When Li$_{3}$Mn$_{5}$Ni$_{5}$Ge$_{5}$ (I$\bar{4}$m2) is calculated with DFT (r2SCAN), the net magnetic moment μ is 1.03 μB/atom.
We ran Boltzmann equation in r²SCAN+rVV10 on LiAuGa2Te4 (I-4) and found that its wave-like tunneling fraction of the lattice thermal conductivity at room temperature from the Boltzmann transport equation with r2SCAN is 12.71 %, its ratio of maximum to minimum directional lattice thermal conductivity at room temperature from the Boltzmann transport equation with the r2SCAN functional is 1.27, its minimum over directions of the lattice thermal conductivity κ$_{l}$ at room temperature from r2SCAN Boltzmann transport is 0.57 W m-1 K-1, its r2SCAN Boltzmann-equation mean phonon linewidth relative to frequency at room temperature is 4.61 % and its mean κ$_{lat}$ at room temperature obtained by solving the phonon Boltzmann equation with r2SCAN force constants is 0.67 W m-1 K-1.
When Al2Au2Nd (P4/nmm) is calculated with DFT (r2SCAN), the r2SCAN electron-phonon resistivity at room temperature in the lowest-resistivity direction is 18.18 μΩ cm, the resistivity anisotropy ρ$_{max}$/ρ$_{min}$ (r2SCAN) is 1.62, the phonon-limited resistivity at 77 K from the Ziman formula (r2SCAN) is 4.00 μΩ cm, the temperature coefficient of the phonon-limited resistivity at room temperature in r2SCAN is 0.355 % per K, the electron momentum relaxation time at room temperature (Drude model) is 8.4 fs and the unscreened plasma frequency ω$_{p}$ from the r²SCAN functional is 5.30 eV.
We ran optB86b-vdW on HgAs$_{2}$ (P6$_{3}$/mmc) and found that its net magnetic moment μ is 0.00 μB/atom.
We ran r²SCAN+U on CaVO$_{2}$(10$\bar{1}$4) (R$\bar{3}$m) and found that its surface energy per unit area is 1.02 J m⁻².
We ran r²SCAN+rVV10 on Ti$_{2}$NbTe$_{6}$ (P$\bar{3}$1m) and found that its density is 6.43 g/cm3, its energy above the lowest-energy combination of other phases is 24 meV atom⁻¹, its atomisation energy per atom is 4.20 eV atom⁻¹ and its total density of states (TDOS) at E$_{F}$ is 0.59 per eV per atom.
When Ti4SiN3 (P63/mmc) is calculated with anisotropic Eliashberg theory in r²SCAN, the superconducting transition temperature from anisotropic Eliashberg theory with the r2SCAN functional is 7.1 K.
When Dy2Pt2Pb (P4/mbm) is calculated with DFT (r2SCAN), the r2SCAN resistivity of a square wire of width 8 nm at room temperature is 22.0 μΩ cm.